Within r2SCAN ΔSCF on r2SCAN+rVV10 geometries, a Si atom (bonded to 3 H and Si, and to 2 O of the surface) of intact adsorbed Si2H6 on hydroxylated monoclinic ZrO2(-111), with 4.5 bridging OH per nm² (coverage 0.75 per nm²) (remark: not checked against measurements; a bond of the surface opens) is found to have a core-level Si 2p3/2 binding-energy shift (relative to Si bonded to 3 H and Si in gaseous Si2H6) of -1.62 eV, an initial-state part of the Si 2p3/2 shift (relative to Si bonded to 3 H and Si in gaseous Si2H6) of 0.03 eV and a final-state (screening) part of the Si 2p3/2 shift (relative to Si bonded to 3 H and Si in gaseous Si2H6) of -1.65 eV.

A Si atom (in Cl4Si2; bonded to Cl and Si, and to 2 O of the surface) of the adsorbed product of the step O-H* + O-Si(SiCl3)Cl2* → (O)2Si(SiCl3)Cl* + HCl (earlier: Si2Cl6 binds at O-H and loses Cl as HCl; SiCl3 = trichlorosilyl) on Si(100)-2×1 surface saturated with H–Si–Si–OH dimers, all oriented the same way within a row (adsorption density 0.85 nm⁻²) was studied in PBEsol ΔSCF on r2SCAN+rVV10 geometries (remark: not checked against measurements; the surface is metastable, as it has a lower form; the product may have lower forms), where its core-level Si 2p3/2 binding-energy shift (relative to Si bonded to 3 Cl and Si in gaseous Si2Cl6) equals -2.40 eV.

A Si atom (bonded to 2 H, and to 2 Ni and Si of the surface) of intact adsorbed SiH2 on bare NiSi(010), in the setting Pnma, whose b is the shortest axis (coverage 0.89 per nm²) was studied in PBEsol ΔSCF on r2SCAN+rVV10 geometries (remark: not checked against measurements; the thin slab distorts; the surface is metastable, as it has a lower form; at best metastable, as a reacted form is lower; a bond of the surface opens), where its core-level Si 2p3/2 binding-energy shift (relative to Si bonded to 2 H in gaseous SiH2, after adding the adsorbate-free surface's work function) equals -4.26 eV.

A Si atom (bonded to 4 H, and to 2 Cu of the surface) of intact adsorbed SiH4 on adsorbate-free Cu (100) facet (adsorption density 0.99 nm⁻²) was studied in RPBE ΔSCF on r2SCAN+rVV10 geometries (remark: not checked against measurements; at best metastable, as a reacted form is lower), where its core-level Si 2p3/2 binding-energy shift (relative to Si bonded to 4 H in gaseous SiH4, after adding the adsorbate-free surface's work function) equals -2.59 eV.

Within HSE06 ΔSCF on r2SCAN+rVV10 geometries, a Si atom (in ClH2Si; bonded to 2 H and Cl, and to O of the surface) of reacted SiH2Cl2 (split into ClH2Si (on La and O) and Cl (on La)) on bare hexagonal La2O3(0001) (coverage 0.83 per nm²) (remark: not checked against measurements; other products may be lower; a little less sure, as it converged slowly) is found to have a core-level Si 2p3/2 binding-energy shift (relative to Si bonded to 2 H and 2 Cl in gaseous SiH2Cl2) of -2.32 eV.

A Si atom (in C3H9Si; bonded to 3 C, and to O of the surface) of reacted SiMe3Cl (split into C3H9Si (on O) and Cl (on W)) on W(110) with one threefold-site O atom per two top-layer W atoms (2×1 periodicity) (adsorption density 0.88 nm⁻²) was studied in PBEsol ΔSCF on r2SCAN+rVV10 geometries (remark: not checked against measurements; other products may be lower), where its core-level Si 2p3/2 binding-energy shift (relative to Si bonded to 3 C and Cl in gaseous SiMe3Cl, after adding the adsorbate-free surface's work function) equals -0.79 eV.

Within PBEsol ΔSCF on r2SCAN+rVV10 geometries, a Si atom (in SiH3; bonded to 3 H, and to O of the surface) of the adsorbed product of the step O-H* + SiH3(NiPr2) → O-SiH3* + HNiPr2 on TiO2(001) (anatase, hydroxylated, terminal OH at 4.7 nm⁻²) (adsorption density 0.78 nm⁻²) (remark: not checked against measurements; the real surface's full reconstruction is left out; the product may have lower forms) is found to have a core-level Si 2p3/2 binding-energy shift (relative to Si bonded to 3 H and N in gaseous SiH3(NiPr2)) of 0.20 eV.

A Si atom (in SiH3; bonded to 3 H, and to O of the surface) of reacted trisilylamine (split into H6NSi2 (on Hf) and SiH3 (on O)) on fluorinated (001) surface of monoclinic HfO2 with a bridging F coverage of 7.6 nm⁻² (adsorption density 0.95 nm⁻²) was studied in PBEsol ΔSCF on r2SCAN+rVV10 geometries (remark: not checked against measurements; one of several forms of this termination; the surface is metastable, as it has a lower form; other products may be lower), where its core-level Si 2p3/2 binding-energy shift (relative to Si bonded to 3 H and N in gaseous SiH3(NSi2H6)) equals 0.15 eV.

Within PBEsol ΔSCF on r2SCAN+rVV10 geometries, a Si atom (in Cl5Si2; bonded to 3 Cl and Si) of the adsorbed product of the step O-H* + Si2Cl6 → O-Si(SiCl3)Cl2* + HCl (SiCl3 = trichlorosilyl) on hydroxylated rutile SnO2(110) slab, 4.7 terminal OH and 4.7 μ-OH per nm² (adsorption density 0.78 nm⁻²) (remark: not checked against measurements; the product may have lower forms) is found to have a core-level Si 2p3/2 binding-energy shift (relative to Si bonded to 3 Cl and Si in gaseous Si2Cl6) of -1.31 eV.

A Si atom (in C3H9Si; bonded to 3 C, and to 3 Ta of the surface) of the adsorbed product of the step SiHMe3 → SiMe3* + H* on bare Ta(110) (coverage 0.81 per nm²) was studied in RPBE ΔSCF on r2SCAN+rVV10 geometries (remark: not checked against measurements; the product may have lower forms), where its core-level Si 2p3/2 binding-energy shift (relative to Si bonded to H and 3 C in gaseous SiHMe3, after adding the adsorbate-free surface's work function) equals -1.42 eV.

A Si atom (in Cl3Si; bonded to 3 Cl, and to Ga of the surface) of the adsorbed product of the step Si2Cl6 → SiCl3* + SiCl3* (SiCl3 = trichlorosilyl) on clean GaAs(110) (adsorption density 0.74 nm⁻²) was studied in r2SCAN ΔSCF on r2SCAN+rVV10 geometries (remark: not checked against measurements; the product may have lower forms), where its core-level Si 2p3/2 binding-energy shift (relative to Si bonded to 3 Cl and Si in gaseous Si2Cl6) equals -2.24 eV, its initial-state part of the Si 2p3/2 shift (relative to Si bonded to 3 Cl and Si in gaseous Si2Cl6) equals -0.47 eV and its final-state (screening) part of the Si 2p3/2 shift (relative to Si bonded to 3 Cl and Si in gaseous Si2Cl6) equals -1.77 eV.

Within PBEsol ΔSCF on r2SCAN+rVV10 geometries, a Si atom (in H8NSi3; bonded to 2 H and N, and to N of the surface) of the adsorbed product of the step N-H* + SiH3(NSi2H6) → N-SiH2(NSi2H6)* + H2 on β-Si3N4(0001) slab terminated by 6.0 NH2 and 6.0 NH per square nanometer of surface (adsorption density 0.67 nm⁻²) (remark: not checked against measurements; the product may have lower forms) is found to have a core-level Si 2p3/2 binding-energy shift (relative to Si bonded to 3 H and N in gaseous SiH3(NSi2H6)) of -1.85 eV.

Within PBEsol ΔSCF on r2SCAN+rVV10 geometries, a Si atom (in a molecule with no bond to the surface; bonded to N and 3 C) of intact adsorbed trimethyl(pyrrolidino)silane on hydroxylated alpha-phase Al2O3 (0001) with 15.3 × 10¹⁴ bridging OH groups per cm² (adsorption density 0.73 nm⁻²) (remark: not checked against measurements) is found to have a core-level Si 2p3/2 binding-energy shift (relative to Si bonded to N and 3 C in gaseous SiMe3(NC4H8)) of -0.65 eV.

Within PBEsol ΔSCF on r2SCAN+rVV10 geometries, a Si atom (in SiH3; bonded to 3 H, and to N of the surface) of the adsorbed product of the step N-H* + SiH3(NiPr2) → N-SiH3* + HNiPr2 on (NH2 + H)/AlN(10-10) (one Al-NH2 bond per top Al, one N-H bond per top N) (adsorption density 1.08 nm⁻²) (remark: not checked against measurements; the product may have lower forms) is found to have a core-level Si 2p3/2 binding-energy shift (relative to Si bonded to 3 H and N in gaseous SiH3(NiPr2)) of -1.39 eV.

A Si atom (in SiH2; bonded to 2 H, and to 2 O of the surface) of reacted SiH2Cl2 (split into SiH2 (on O) and 2 × Cl (with no bond to the surface)) on MgO(111) after surface hydroxylation, with 13.1 OH/nm² in bridging positions (adsorption density 1.09 nm⁻²) was studied in r2SCAN ΔSCF on r2SCAN+rVV10 geometries (remark: not checked against measurements; other products may be lower), where its core-level Si 2p3/2 binding-energy shift (relative to Si bonded to 2 H and 2 Cl in gaseous SiH2Cl2) equals -4.08 eV, its initial-state part of the Si 2p3/2 shift (relative to Si bonded to 2 H and 2 Cl in gaseous SiH2Cl2) equals -3.17 eV and its final-state (screening) part of the Si 2p3/2 shift (relative to Si bonded to 2 H and 2 Cl in gaseous SiH2Cl2) equals -0.91 eV.

A Si atom (in C4H11NSi; bonded to H and N, and to O and Ru of the surface) of reacted SiH3(NEt2) (split into C4H11NSi (on O and Ru) and 2 × H (on Ru)) on (2×2)-O/Ru(0001) (0.25 ML, hcp hollow) (adsorption density 0.99 nm⁻²) was studied in RPBE ΔSCF on r2SCAN+rVV10 geometries (remark: not checked against measurements; other products may be lower), where its core-level Si 2p3/2 binding-energy shift (relative to Si bonded to 3 H and N in gaseous SiH3(NEt2), after adding the adsorbate-free surface's work function) equals -1.28 eV.